Calculated properties

clean rutile TiO2(110), ordered monolayer of the phosphonic acid C2H7O3P (R-PO(OH)2 → RPO3H* + H*, R = ethyl, H* on a surface anion), surface density 5.23 molecules per nm², 2 in each cell; rev-vdW-DF2 (remark: not checked against measurements; sensitive to the slab's thickness; not every molecule is bonded to the surface; a proton has passed between the heads, so the equation gives their average form); SAM formation energy per molecule vs the unfunctionalized surface and gas-phase precursor (negative if exothermic): -1.97 eV; reaction energy per unit area relative to the uncoated surface and gas-phase molecules (negative = favorable): -10.3 eV/nm²